Computed values

- m-zirconia, pair made of Cl replacing O and an O vacancy, charge +2, spin 1/2, on the O site with 3 Zr at a mean 2.09 Å and the O site with 3 Zr at a mean 2.09 Å, about C1 symmetry, nucleus: Zr with 6 O at 2.03 to 2.28 Å, 3.48 Å from the atom with the most spin: DD-PBE0 on HSE06 geometries (remark: not checked against measurements) ⁹¹Zr nuclear quadrupole coupling constant (NQCC) -56.3 MHz